Calculated properties

With RPBE//r2SCAN+rVV10, we obtain for the reaction Zr(NMe2)4 → Zr(NMe2)3* + NMe2* (dissociative adsorption) on bare TiN(100) surface (surface supercell of 1.16 nm²) (remark: not checked against measurements; its electronic state is in doubt) an adsorption energy before reaction (negative if bound) of 0.56 eV, a reaction energy (from the separated reactants to the product) of 0.92 eV and a reaction energy (from the separated reactants to the product, at the best site found) of 0.87 eV. Calculations on the reaction O-Mn(C5H5)* + HCOOH → O-Mn(O2CH)* + CpH (co-reactant's ligand exchange; following O-H* + MnCp2 → O-Mn(C5H5)* + CpH; the grafted Mn is bonded to one O and one OH of the surface) on low-cristobalite SiO2(101) with 4.9 single silanol groups per square nanometre (surface supercell of 1.63 nm²) with RPBE//r2SCAN+rVV10 (remark: not checked against measurements; the reference surface isn't in its lowest form; the reference surface relaxed to a lower form; the surface rearranged as it relaxed) yield an adsorption energy before reaction (negative if bound) of -0.23 eV, a reaction energy (from the separated reactants to the separated products) of -0.55 eV, a reaction energy (from the separated reactants to the separated products, at the best site found) of -0.62 eV, a reaction energy (from the separated reactants to the adsorbed products, before desorption) of -0.56 eV and a desorption energy of the gaseous product of 0.00 eV. Calculations on the etch step *NH + HI(g) → I (on 1 Ga) + *NH-H (HI splitting its H-I bond) on F/H-terminated GaN(10-10) (one F per surface Ga, one H per surface N) (in-plane cell area of 0.99 nm²) with rev-vdW-DF2//r2SCAN+rVV10 (remark: not checked against measurements) yield an adsorption energy before reaction (negative if bound) of -0.42 eV and a reaction energy (from the separated reactants to the product) of 0.95 eV. Calculations on the etch step ClF3(g) → ClF2 (on a further N) + F (on the site's own Si), with none of the surface's bonds parted (the first reaction of ClF3 near the Si-N back bond of (*N)SiF3; once the site has reacted with 2 HF) on amorphous Si3N4 with surface concentrations [F] = 4.3 nm⁻² and [NH] = 4.3 nm⁻² (before the step the site Si has bonds of 1.57, 1.58 and 1.58 (to F) and 1.67 Å (to N), 1.16 nm² slab cell) with rev-vdW-DF2//r2SCAN+rVV10 (remark: not checked against measurements; one patch of a glass that a learned potential made; one site of one small amorphous model; the surface is metastable, as it has a lower form) yield an adsorption energy before reaction (negative if bound) of -1.25 eV. With rev-vdW-DF2//r2SCAN+rVV10, we obtain for the reaction Si(SiH3)4(g) → Si(SiH3)3* + SiH3* (dissociative adsorption) at two bonded surface atoms (bare Ge and bare Ge) on otherwise H-saturated Ge(110) (surface supercell of 1.36 nm²) (remark: not checked against measurements) an adsorption energy before reaction (negative if bound) of -0.51 eV and a reaction energy (from the separated reactants to the product) of -1.42 eV. Calculations on the reaction O-H* + InMe3 → O-InMe2* + CH4 (first ligand exchange) on hydroxylated monoclinic ZrO2(001), with 7.5 bridging OH per nm² (1.07 nm² cell) with rev-vdW-DF2//r2SCAN+rVV10 (remark: not checked against measurements) yield an adsorption energy before reaction (negative if bound) of -0.92 eV, a reaction energy (from the separated reactants to the separated products) of -1.91 eV, a reaction energy (from the separated reactants to the separated products, at the best site found) of -1.90 eV, a reaction energy (from the separated reactants to the adsorbed products, before desorption) of -2.12 eV and a desorption energy of the gaseous product of 0.21 eV. Calculations on the reaction O-InMe2* + H2O → O-InMe(OH)* + CH4 (co-reactant's ligand exchange; following O-H* + InMe3 → O-InMe2* + CH4; the grafted In is bonded to one O and one OH of the surface) on hydroxylated monoclinic HfO2(-111), with 2.3 terminal OH and 2.3 bridging OH per nm² (1.31 nm² cell) with RPBE//r2SCAN+rVV10 (remark: not checked against measurements) yield an adsorption energy before reaction (negative if bound) of -0.69 eV, a reaction energy (from the separated reactants to the separated products) of -1.44 eV, a reaction energy (from the separated reactants to the adsorbed products, before desorption) of -1.22 eV and a desorption energy of the gaseous product of -0.22 eV. With rev-vdW-DF2//r2SCAN+rVV10, we obtain for the reaction MoCl5 → MoCl4* + Cl* (dissociative adsorption) on clean Ag(111) (surface supercell of 1.15 nm²) (remark: not checked against measurements) an adsorption energy before reaction (negative if bound) of -1.96 eV and a reaction energy (from the separated reactants to the product) of -1.86 eV. Calculations on the reaction H2S → SH* + H* (dissociative adsorption) on bare MgO(100) surface (surface supercell of 1.41 nm²) with RPBE//r2SCAN+rVV10 (remark: not checked against measurements) yield an adsorption energy before reaction (negative if bound) of 0.04 eV and a reaction energy (from the separated reactants to the product) of -0.09 eV. Calculations on the etch step (*Si)3CH + H(g) → (*Si)2CH2 + *Si• (H• breaking the C-Si back bond, from the C side) on SiC (4H polytype, (000-1) surface, each top C singly H-terminated) (in-plane cell area of 0.98 nm²) with HSE06-D3(BJ)//r2SCAN+rVV10 with a CCSD(T) cluster correction (remark: not checked against measurements; on the hexagonally stacked one of this polytype's two terraces) yield an adsorption energy before reaction (negative if bound) of -0.01 eV and a reaction energy (from the separated reactants to the product) of 0.63 eV. With rev-vdW-DF2//r2SCAN+rVV10, we obtain for the reaction AsH2C(CH3)3(g) → AsHC(CH3)3* + H* (dissociative adsorption) at two top atoms that face each other across a trough (bare Si and bare Si) on otherwise H-saturated Si(110) (surface supercell of 1.25 nm²) (remark: not checked against measurements; that state lies past the path's highest saddle) an adsorption energy before reaction (negative if bound) of -1.17 eV. With rev-vdW-DF2//r2SCAN+rVV10, we obtain for the reaction SiH3(NiPr2) → SiH3* + NiPr2* (dissociative adsorption) on bare GaAs(110) surface (surface supercell of 1.35 nm²) (remark: not checked against measurements) an adsorption energy before reaction (negative if bound) of -0.71 eV, a reaction energy (from the separated reactants to the product) of -0.22 eV and a reaction energy (from the separated reactants to the product, at the best site found) of -0.26 eV.